Calculated properties

According to r2SCAN, AlMn3Sc2 [C2] has a shear modulus G of 58.6 GPa, an E of 138 GPa, a Poisson's coefficient ν of 0.18, a mass density of 4.42 g/cc, a bulk modulus (K) of 70.8 GPa and a universal elastic anisotropy index of 0.17.

At the r2SCAN level, AlInMgS4 [I-4] shows a shear modulus G of 19.1 GPa, an E of 49.3 GPa, a Poisson's coefficient ν of 0.29, a mass density of 2.90 g/cc, a bulk modulus (K) of 38.8 GPa and a universal elastic anisotropy index of 1.6.

At the r2SCAN level, In2PdMg [Cmcm] shows a shear modulus G of 26.0 GPa, an E of 69.4 GPa, a Poisson's coefficient ν of 0.34, a mass density of 7.37 g/cc, a bulk modulus (K) of 63.2 GPa and a universal elastic anisotropy index of 3.8.

According to r2SCAN+U, TaTi15O32 [P-4m2] has a shear modulus G of 62.8 GPa, an E of 170 GPa, a Poisson's coefficient ν of 0.35, a mass density of 4.22 g/cc, a bulk modulus (K) of 188 GPa and a universal elastic anisotropy index of 0.61.

At the r2SCAN+rVV10 level, rock-salt BaSe [Fm-3m] shows a shear modulus G of 23.6 GPa, an E of 59.4 GPa, a Poisson's coefficient ν of 0.26, a mass density of 4.98 g/cc, a bulk modulus (K) of 40.8 GPa and a universal elastic anisotropy index of 1.1. In the lab, BaSe (Fm-3m) shows a density of 5.02 g/cm³ (cubic, 298 K) and a bulk modulus of 41.5 GPa.

According to r2SCAN, NbTa3Ge2C2 [P3m1] has a shear modulus G of 112 GPa, an E of 288 GPa, a Poisson's coefficient ν of 0.28, a mass density of 11.8 g/cc, a bulk modulus (K) of 220 GPa and a universal elastic anisotropy index of 1.0.

According to r2SCAN, Co2LuGe2 [I4/mmm] has a shear modulus G of 80.7 GPa, an E of 197 GPa, a Poisson's coefficient ν of 0.22, a mass density of 9.61 g/cc, a bulk modulus (K) of 118 GPa and a universal elastic anisotropy index of 0.08.

At the r2SCAN level, Pt5Pd5La2 [Pmmm] shows a shear modulus G of 63.2 GPa, an E of 168 GPa, a Poisson's coefficient ν of 0.33, a mass density of 13.4 g/cc, a bulk modulus (K) of 168 GPa and a universal elastic anisotropy index of 0.07.

At the r2SCAN level, Pd6Ge2P [P-62m] shows a shear modulus G of 47.0 GPa, an E of 129 GPa, a Poisson's coefficient ν of 0.38, a mass density of 10.2 g/cc, a bulk modulus (K) of 172 GPa and a universal elastic anisotropy index of 1.4.

According to r2SCAN, BaCaAu3 [Cmcm] has a shear modulus G of 19.1 GPa, an E of 51.0 GPa, a Poisson's coefficient ν of 0.34, a mass density of 9.40 g/cc, a bulk modulus (K) of 49.0 GPa and a universal elastic anisotropy index of 0.42.

At the r2SCAN level, Mg2Hf2Ti [I4/mmm] shows a shear modulus G of 46.0 GPa, an E of 114 GPa, a Poisson's coefficient ν of 0.23, a mass density of 7.09 g/cc, a bulk modulus (K) of 70.8 GPa and a universal elastic anisotropy index of 0.92.

According to r2SCAN, orthorhombic TiSm2O5 has a shear modulus G of 65.3 GPa, an E of 170 GPa, a Poisson's coefficient ν of 0.30, a mass density of 6.25 g/cc, a bulk modulus (K) of 141 GPa and a universal elastic anisotropy index of 0.23.

According to r2SCAN, SrSO4 [P21/c] has a shear modulus G of 33.6 GPa, an E of 86.3 GPa, a Poisson's coefficient ν of 0.28, a mass density of 3.82 g/cc, a bulk modulus (K) of 65.2 GPa and a universal elastic anisotropy index of 0.59. Experiment gives SrSO4 (celestite, Pnma) a shear modulus of 21.4 GPa, a Poisson's ratio of 0.38 (isotropic polycrystal average), a density of 3.9 g/cm³ (specific gravity of mineral) and a bulk modulus of 81.8 GPa (single crystal, 298 K, adiabatic).

At the r2SCAN+rVV10 level, In3Bi2S7 [Cmc21] shows a shear modulus G of 16.0 GPa, an E of 44.1 GPa, a Poisson's coefficient ν of 0.38, a mass density of 5.57 g/cc, a bulk modulus (K) of 59.1 GPa and a universal elastic anisotropy index of 0.35.

At the r2SCAN level, CuSmSrS3 [Pnma] shows a shear modulus G of 34.0 GPa, an E of 85.3 GPa, a Poisson's coefficient ν of 0.25, a mass density of 4.88 g/cc, a bulk modulus (K) of 57.0 GPa and a universal elastic anisotropy index of 0.43.

At the r2SCAN+rVV10 level, Bi4Au2Pd [C2/m] shows a shear modulus G of 19.7 GPa, an E of 54.5 GPa, a Poisson's coefficient ν of 0.38, a mass density of 12.3 g/cc, a bulk modulus (K) of 77.5 GPa and a universal elastic anisotropy index of 0.68.

According to r2SCAN+rVV10, InP2S6 [R3] has a shear modulus G of 12.4 GPa, an E of 31.6 GPa, a Poisson's coefficient ν of 0.27, a mass density of 3.00 g/cc, a bulk modulus (K) of 20.5 GPa and a universal elastic anisotropy index of 2.6.

At the r2SCAN level, AlGaRuCo [F-43m] shows a shear modulus G of 112 GPa, an E of 280 GPa, a Poisson's coefficient ν of 0.25, a mass density of 8.50 g/cc, a bulk modulus (K) of 186 GPa and a universal elastic anisotropy index of 0.10.

At the r2SCAN level, Ga2InMg9 [P4/mmm] shows a shear modulus G of 25.0 GPa, an E of 63.6 GPa, a Poisson's coefficient ν of 0.27, a mass density of 3.15 g/cc, a bulk modulus (K) of 46.6 GPa and a universal elastic anisotropy index of 0.09.

At the r2SCAN level, Sn3CoLa [I4mm] shows a shear modulus G of 35.7 GPa, an E of 93.0 GPa, a Poisson's coefficient ν of 0.30, a mass density of 7.75 g/cc, a bulk modulus (K) of 78.7 GPa and a universal elastic anisotropy index of 0.35.

According to r2SCAN, In2Pt9Sb [P4/mmm] has a shear modulus G of 64.3 GPa, an E of 176 GPa, a Poisson's coefficient ν of 0.37, a mass density of 17.9 g/cc, a bulk modulus (K) of 218 GPa and a universal elastic anisotropy index of 0.18.

At the r2SCAN+rVV10 level, Bi2SbSe3 [P-3m1] shows a shear modulus G of 20.3 GPa, an E of 51.0 GPa, a Poisson's coefficient ν of 0.25, a mass density of 7.27 g/cc, a bulk modulus (K) of 30.7 GPa and a universal elastic anisotropy index of 2.1.

At the r2SCAN level, NiAsP [Pmn21] shows a shear modulus G of 79.2 GPa, an E of 199 GPa, a Poisson's coefficient ν of 0.26, a mass density of 6.09 g/cc, a bulk modulus (K) of 138 GPa and a universal elastic anisotropy index of 1.1.

According to r2SCAN+U, PtNiCa2O6 [P21/c] has a shear modulus G of 55.7 GPa, an E of 148 GPa, a Poisson's coefficient ν of 0.33, a mass density of 6.30 g/cc, a bulk modulus (K) of 142 GPa and a universal elastic anisotropy index of 0.26.

According to r2SCAN, Co2YGeP [I4mm] has a shear modulus G of 89.0 GPa, an E of 221 GPa, a Poisson's coefficient ν of 0.24, a mass density of 7.00 g/cc, a bulk modulus (K) of 142 GPa and a universal elastic anisotropy index of 0.15.

According to r2SCAN, La14YSc [P4/mmm] has a shear modulus G of 11.6 GPa, an E of 30.1 GPa, a Poisson's coefficient ν of 0.30, a mass density of 6.00 g/cc, a bulk modulus (K) of 24.6 GPa and a universal elastic anisotropy index of 1.2.

At the r2SCAN level, Ba3Mg4Au4 [Immm] shows a shear modulus G of 17.5 GPa, an E of 46.0 GPa, a Poisson's coefficient ν of 0.32, a mass density of 7.20 g/cc, a bulk modulus (K) of 41.4 GPa and a universal elastic anisotropy index of 0.97.

At the r2SCAN+rVV10 level, Bi2MnY6 [P-62m] shows a shear modulus G of 35.7 GPa, an E of 88.5 GPa, a Poisson's coefficient ν of 0.24, a mass density of 6.44 g/cc, a bulk modulus (K) of 55.9 GPa and a universal elastic anisotropy index of 0.28.

According to r2SCAN, Rh3NiTi4 [P4/mmm] has a shear modulus G of 50.9 GPa, an E of 141 GPa, a Poisson's coefficient ν of 0.38, a mass density of 8.07 g/cc, a bulk modulus (K) of 198 GPa and a universal elastic anisotropy index of 0.09.

According to r2SCAN, ZrZnCu2S4 [I-42m] has a shear modulus G of 18.4 GPa, an E of 51.3 GPa, a Poisson's coefficient ν of 0.39, a mass density of 4.31 g/cc, a bulk modulus (K) of 79.2 GPa and a universal elastic anisotropy index of 0.76.

At the r2SCAN+rVV10 level, La2SbTe [P4/mmm] shows a shear modulus G of 32.2 GPa, an E of 82.0 GPa, a Poisson's coefficient ν of 0.27, a mass density of 6.40 g/cc, a bulk modulus (K) of 59.8 GPa and a universal elastic anisotropy index of 2.4.

At the r2SCAN level, AgPd6Zr [P4/mmm] shows a shear modulus G of 53.1 GPa, an E of 144 GPa, a Poisson's coefficient ν of 0.36, a mass density of 11 g/cc, a bulk modulus (K) of 166 GPa and a universal elastic anisotropy index of 1.8.